DFT results

Within r²SCAN, bismuth at the lead position (Bi$_{\mathrm{Pb}}$) in Ti$_{6}$Pb$_{2}$O [P$\bar{3}$m1] (on 1 of 6 sublattice sites) is found to have a substitution energy of 0.02 eV.
Mg$_{3}$Sc$_{4}$ [Fmmm] was studied in r²SCAN, where its atomic volume equals 23.8 Å³/atom.
RbAu$_{3}$Si [R3m] was studied in SevenNet-0 (machine-learned potential), where its atomic volume equals 24.5 Å³/atom.
YCu$_{2}$As$_{2}$ [P$\bar{3}$m1] was studied in LDA, where its density of states within about 0.2 eV of the Fermi energy equals 0.452 states/eV per atom.
The (1 0 0) surface of Sr$_{2}$Pt$_{2}$Sn [C2/c] (9.8 Å thick film) was studied in PBEsol (remark: doubtful), where its density of states within about 0.2 eV of the Fermi energy equals 0.387 states/eV per atom.
A neutral Zn vacancy (site 2 of 3) in MgCd2Zn3Te6 [Pmm2] (24-atom cell) was studied in AM05 (remark: doubtful), where its total spin magnetic moment of the cell equals 0.230 Bohr magnetons and its largest local magnetic moment (spin contribution) equals 0.090 Bohr magnetons.
Hf6MnSn2 [P-62m] was studied in r²SCAN, where its lattice parameter along the a axis equals 7.955 Å and its cell parameter along the c axis equals 3.400 Å.
BaNiCu2 [R-3m] was studied in r²SCAN+rVV10, where its density of states within about 0.2 eV of the Fermi energy equals 0.552 states/eV per atom and its Fermi-surface average of v$_{F}$ equals 4.687 10⁵ m/s.
Within optPBE-vdW, the (100) surface of Ca2Rh2Sb [C2/c] (9.6 Å film) is found to have a density of states within about 0.2 eV of the Fermi energy of 0.395 states/eV per atom.
A neutral magnesium self-interstitial (Mg$_{\mathrm{i}}$) in MgIn$_{7}$ [Fm$\bar{3}$m] (supercell of 32 atoms, under magnesium-rich conditions) was studied in PBEsol (remark: doubtful), where its formation enthalpy equals 0.84 eV.
Within r²SCAN+D3(BJ), the (0 0 1) surface of LaZrCu [Cmcm] (4.9 Å thick film) is found to have a surface formation energy of 1.38 J m-2.
A neutral Mg-on-Sn antisite in Mg3Zn2Sn [P4/mmm] (54-atom cell) was studied in r²SCAN+rVV10, where its density of states within about 0.4 eV of the Fermi energy equals 0.326 states/eV per atom.